Compound & Space group & System & Theory & Remark & Result \\
\hline
La3Au8In3 & C2/m & - & r²SCAN+SOC & - & density of states within about 0.4 eV of the Fermi level 0.499 states/eV per atom \\
strontium indium oxide Sr₂In₂O₅ & C2/m & (100) surface plane, 19.2-Å-thick slab & r²SCAN+rVV10 & - & ionization potential 4.16 eV \\
Sb₂Se₃ (antimony selenide) & - & two-dimensional structure & DFT-PBEsol & - & electron affinity 3.96 eV \\
ZrTaSn2S8 & P2/m & neutral S vacancy (site 1 of 4), 24-atom cell & HSEsol & - & density of states within about 0.4 eV of the Fermi level 0.190 states/eV per atom \\
Ti2V11 & R-3m & - & DFT-r2SCAN & - & density of states within about 0.4 eV of the Fermi level 1.240 states/eV per atom \\
LaYAgCu & - & (110) film, about 8 Å thick, with Zn for the outermost Ag & DFT-r2SCAN & - & work function 3.15 eV \\
Ho-In compound HoIn₃ & Pm3̄m & - & PBEsol+SOC & - & magnetic moment 0.85 μB/atom \\
La-Y-Au-Zn compound LaYAuZn & P4mm & - & vdW-DF-C09 & - & density of states within about 0.2 eV of the Fermi level 0.894 states/eV per atom; mean Fermi velocity 3.014 10⁵ m/s \\
indium tantalum oxide In₃TaO₄ & Imm2 & - & DFT-PBEsol & doubtful & electron effective mass 0.43 m_e \\
YTlGeBr6 & P312 & (11-20) surface, 3.6 Å film & r²SCAN+SOC & doubtful: it includes the strain energy of another functional's geometry & surface energy 0.18 J/m2 \\
Mg5Ga4Al4 & I4/m & (110) surface, 7.7 Å film & DFT-HSE06 & doubtful & density of states within about 0.2 eV of the Fermi level 0.291 states/eV per atom \\
NiAs-type aluminum phosphide & - & Cr_Al, on 1 of 18 sublattice sites & DFT-HSE06 & - & density of states within about 0.4 eV of the Fermi level 0.098 states/eV per atom; spin polarisation near the Fermi level 4.11 %; net spin moment of the cell 2.94 μB; largest spin moment on one atom 3.037 μB \\